Simulation summary

bare Cu(111), surface Cu atom (bonded to 9 Cu, and to F of the adsorbate; level with the adsorbate-free surface's top heavy atom; one of 5 alike) beside reacted GeF4 (split into F3Ge (on Cu) and F (on Cu)), coverage 1.14 per nm² by r2SCAN+rVV10 (remark: other products may be lower) => shortest Cu–Cu bond length 2.47 Å, upper end of the Cu–Cu bond-length range 2.63 Å, copper–fluorine bond distance to the adsorbate 2.05 Å
Si(111):H (one H per top Si atom) after 5.2 nm⁻² of the H is displaced by Cl, 1.15 nm² surface cell by r2SCAN+rVV10 (remark: this method missed its lab check on level shifts) => E_VBM − E_vac of the slab -5.79 eV, conduction band minimum of the slab relative to vacuum -4.53 eV
gas-phase silylation Ru(C2H5)Cp(CO)2 + SiH4 → Ru(C2H5)(SiH3)(CO)2 + CpH by transition-state theory with Eckart tunneling on ωB97M-V//ωB97X-D3(BJ) (remark: not checked against measurements) => base-10 logarithm of the limiting high-pressure rate constant k∞ in cm³ molecule⁻¹ s⁻¹ at 100 °C -39.7, base-10 logarithm of the limiting high-pressure rate constant k∞ in cm³ molecule⁻¹ s⁻¹ at 200 °C -34.2, base-10 logarithm of the limiting high-pressure rate constant k∞ in cm³ molecule⁻¹ s⁻¹ at 300 °C -30.5, base-10 logarithm of the limiting high-pressure rate constant k∞ in cm³ molecule⁻¹ s⁻¹ at 400 °C -27.9
a-SiO₂ slab with 4.1 surface OH per nm², reaction Mo(CO)6 → Mo(CO)5* + CO at a full inhibitor layer of acetic acid (bound by AcOH + OH* → C2H3O2* + H2O; 3.4 per nm²), less one molecule per cell,, A = 1.45 nm², P = 10 Pa by transition-state theory on optB88-vdW//r2SCAN+rVV10 (remark: not checked against measurements; one patch of a glass that a learned potential made; the slab has a lower form; with estimated vibrations) => activation energy for reaction out of the adsorbed state from the Arrhenius equation at 250 °C 1.27 eV, log k (base 10, k in s⁻¹) for the surface reaction from the adsorbed state at 250 °C 0.9, log10(k_rev/s⁻¹) at 250 °C 9.8, −kB d ln k_des/d(1/T) of the gaseous product at 250 °C 0.16 eV, log10 k_des (k_des in s⁻¹) for the gaseous product at 250 °C 12.0, base-10 logarithm of the reactive sticking coefficient, 250 °C -9.1
amorphous In-Zn oxide (In:Zn = 1:3), O atom (neighbours Zn at 1.91 Å (which has 3 O), Zn at 2.00 Å (4 O), Zn at 2.01 Å (4 O), In at 2.14 Å (5 O); 3.08 Å from the defect) at an O vacancy (charge +2; the missing O was bonded to 2 In and 2 Zn; nearest metals In at 2.2 Å, Zn at 2.5 Å, Zn at 2.5 Å, In at 2.7 Å and In at 3.2 Å) by r2SCAN (remark: not checked against measurements; a learned potential made the glass; without the cell's charged background, about 0.2 eV higher per unit of positive charge; with the core hole its sign may differ) => O 1s BE shift (initial state only) vs. mean O BE of the defect-free film 0.49 eV, initial-state O 1s core-level shift (CLS) from the same atom's binding energy in the pristine structure 0.47 eV
hydroxylated (0001) surface of α-Al₂O₃ with a bridging OH density of 15.3 nm⁻², reaction Ru(chd)(CO)3 → Ru(chd)(CO)2* + CO (neutral ligand's displacement; chd = 1,3-cyclohexadiene), 1.37 nm² surface cell by r2SCAN+rVV10 (remark: the saddle may be that of another motion) => transition-state interatomic distance of the Ru–O bond made in the reaction 2.26 Å, TS bond length of the Ru–C bond that is cleaved 3.24 Å, lower bound on the imaginary frequency of the transition state 51 cm^-1
SiH₂Cl₂ on Mo(110) by r2SCAN+rVV10//rev-vdW-DF2 (remark: the same calculation in rev-vdW-DF2 missed its lab check; some starts fell apart, so it may be short-lived) => adsorption energy E_ads (negative = bound) -2.87 eV, formation energy E_f with respect to gaseous HCl, SiH₄ and H₂ -4.54 eV
amorphous InGaZnO₄ with an areal OH density of 6.9 groups/nm², reaction O-Ta(NtBu)(NEt2)2* + H2O → O-Ta(NtBu)(NEt2)(OH)* + HNEt2 (co-reactant's ligand exchange; following O-H* + Ta(NtBu)(NEt2)3 → O-Ta(NtBu)(NEt2)2* + HNEt2; the grafted Ta is bonded to two O of the surface), 1.16 nm² surface cell by transition-state theory on rev-vdW-DF2//r2SCAN+rVV10 (remark: r2SCAN+rVV10 missed its lab check on barriers; a higher saddle may lie on the way; one patch of a glass that a learned potential made; the reference surface relaxed to a lower form) => log₁₀ of the first-order rate constant for reaction from the adsorbed state, in s⁻¹, at 400 °C 7.2